crystal  space group  case  functional  remark  result
InGa4PAs4  Imm2  (100) surface, 8.1 Å film  MACE-MPA-0 (machine-learned potential)  -  surface energy 0.53 J/m2
tetragonal HgNaRb2F6(100) surface  I4/m, tetragonal  thickness t = 6.1 Å  vdW-DF3-opt2  -  work function 7.33 eV
orthorhombic SnAuCa4N2(110) surface  Amm2, orthorhombic  thickness t = 7.1 Å  v2-sregTM  -  density of states within about 0.2 eV of the Fermi level 0.463 states/eV per atom
tetragonal Ni2MgP2  I4/mmm, tetragonal  -  HSE06 hybrid DFT  -  density of states within about 0.4 eV of the Fermi level 0.301 states/eV per atom
tetragonal Ga6ZrMg  P4/mmm, tetragonal  Hg dopant on a Ga site (site 2 of 2), site fraction 1/24  r²SCAN+SOC  -  density of states within about 0.4 eV of the Fermi level 0.342 states/eV per atom
NiSiP2  P-4m2  neutral Ni vacancy, 32-atom cell  PBEsol+DMFT  -  largest lasting moment of a d shell in the paramagnet 0.098 μB; largest instantaneous moment of a d shell 1.026 μB
TiSn2PtSe8  P2/m  neutral Se vacancy (next to 2 Sn and 1 Ti), 24-atom cell  HSE06 hybrid DFT  -  density of states within about 0.4 eV of the Fermi level 0.115 states/eV per atom
tetragonal NiCaPN(100) surface  P4/nmm, tetragonal  thickness t = 10.9 Å  WC  -  density of states within about 0.2 eV of the Fermi level 0.375 states/eV per atom
monoclinic Hg5SSeTe3  Cm, monoclinic  Bi dopant on a Te site (site 3 of 3), site fraction 1/9  HSE06 hybrid DFT  -  computed gap between filled and empty levels 0.000 eV
monoclinic Sc5SeS5(100) surface  C2/m, monoclinic  thickness t = 5.5 Å  DFT-LDA  -  density of states within about 0.2 eV of the Fermi level 0.424 states/eV per atom
triclinic Ga2Al2SeTe5  P1, triclinic  -  PET-OMAD-S (machine-learned potential)  -  volume 29.7 Å³/atom
hexagonal Pt2Fe(10-10) surface  P-62m, hexagonal  thickness t = 12.7 Å  PET-OMat-S (machine-learned potential)  -  surface energy 1.75 J/m2
trigonal Be2MgP2  P-3m1, trigonal  neutral vacant P site, 45-atom host supercell, chemical potentials taken from the elemental phases  r2SCAN meta-GGA  -  formation energy 4.18 eV
B2 AlNi  Pm-3m, cubic  W dopant on a Ni site, site fraction 1/16  r2SCAN meta-GGA  -  density of states within about 0.4 eV of the Fermi level 0.467 states/eV per atom
monoclinic MnAgBr3  C2/m, monoclinic  neutral vacant Br site (site 2 of 2), 30-site supercell  HSE06 hybrid DFT  -  computed widest gap near the Fermi level 1.983 eV; computed gap between filled and empty levels 0.638 eV; net spin moment of the cell 29 μB; largest spin moment on one atom 4.551 μB
tetragonal CoRhSrSi2  I-4m2, tetragonal  Sn dopant on a Si site, site fraction 1/10  vdW-DF3-opt2  doubtful: it includes the strain energy of another functional's geometry  substitution energy 1.01 eV
orthorhombic Ni3Co3Si4  Pmm2, orthorhombic  neutral vacant Ni site (next to 2 Co, 3 Ni and 6 Si), 30-atom host supercell, chemical potentials taken from the elemental phases  r2SCAN meta-GGA  -  formation energy 1.59 eV
In2Ga2STe5  Cm  (010) surface, 6.2 Å film  r2SCAN meta-GGA  doubtful: the cells may differ in a second way, such as a distortion that only some of them made, so their differences needn't come from the stated change  electron affinity 3.99 eV
tetragonal Zr2Hf3CN4  I4mm, tetragonal  -  r2SCAN meta-GGA  -  lowest optical phonon at the zone centre (negative if imaginary) 95.56 cm⁻¹
monoclinic In3BiSe6(010) surface  P21/m, monoclinic  thickness t = 6.2 Å  HSE12  -  computed smallest direct gap 1.600 eV
hexagonal Pd3Fe  P63/mmc, hexagonal  Ru dopant on a Fe site, site fraction 1/6  r²SCAN+rVV10  -  density of states within about 0.4 eV of the Fermi level 0.666 states/eV per atom; spin polarisation near the Fermi level -42.16 %; net spin moment of the cell 25 μB; largest spin moment on one atom 3.600 μB
Mg2Zn3S2Te3  R3m  (11-20) surface, 6.3 Å film  r2SCAN meta-GGA  -  ionization energy 5.82 eV
hexagonal Y5Si3  P63/mcm, hexagonal  Ir dopant on a Si site, site fraction 1/12  HSE06 hybrid DFT  -  density of states within about 0.4 eV of the Fermi level 0.455 states/eV per atom
trigonal ZnBeTe2(11-20) surface  P3m1, trigonal  thickness t = 10.3 Å  HLE17  -  ionization energy 6.62 eV
trigonal AlGa2As3  P3m1, trigonal  neutral antisite Al on the As sublattice (site 5 of 6), 36-atom host supercell, chemical potentials taken from the elemental phases  r2SCAN meta-GGA  doubtful  formation energy 2.77 eV
1T-SiTe2  P-3m1  Pd substituting for Si, 1 in 9  r²SCAN+rVV10  -  lattice constant a 3.793 Å; lattice constant c 6.704 Å; mean distance from the doped site to its 6 nearest neighbours 2.702 Å; change in volume per atom -0.810 %
monoclinic Hg2MgSe3  Cm, monoclinic  -  DFT (PBEsol)  -  volume 27.9 Å³/atom
tetragonal TlIO4(001) surface  I41/a, tetragonal  thickness t = 12.6 Å  r2SCAN meta-GGA  -  ionization energy 7.56 eV
trigonal MgSrO2  P3121, trigonal  -  SevenNet-0 (machine-learned potential)  -  formation energy -2.64 eV/atom
hexagonal perovskite Ta4Ba5O15  -  Ir dopant on a Ta site (3-fold site), site fraction 1/4  r2SCAN meta-GGA  -  substitution energy 8.98 eV
monoclinic Co3RhIrRu2  Pm, monoclinic  -  DFT (PBEsol)  -  net magnetic moment 0.74 μB/atom
RhSb  -  (001) film, about 10 Å thick, with Ge for the outermost Sb  TM  doubtful  density of states within about 0.2 eV of the Fermi level 0.490 states/eV per atom